Computed values

According to RPBE, W at the Ta position complexed with a Ta vacancy in θ-tantalum mononitride in P-6m2 (at the global minimum of its migration energy profile) (remark: not checked against measurements) has an on-site magnetic moment of the solute of 0.0 Bohr magnetons and a defect-induced magnetic moment change ΔM of 0.5 Bohr magnetons. According to PBEsol ΔSCF on HSE06 geometries, a Si atom (bonded to 1 B at 2.07 Å, 2 Si at 2.35 to 2.36 Å and 1 Ge at 2.45 Å; bonded to the added B; 0.8 Å into the Si0.75Ge0.25 from the interface) at a Si dangling bond (backed by two O and one Si) with B in place of the Si (charge 0; 1.1 Å into the amorphous SiO2 from the interface) in a stack of SiO2 on Si0.75Ge0.25(110) strained to Si (remark: atoms' shifts narrowly missed their lab check; one small model of the interface; the frozen core made Si's shifts 12% too large in test molecules) has a ΔEB(Si 2p) relative to the same atom in the defect-free system of 0.06 eV, an initial-state Si 2p binding energy shift relative to the same atom in the defect-free structure of 0.02 eV and a final-state (screening) contribution to the Si 2p binding energy shift relative to the same atom in the defect-free structure of 0.04 eV.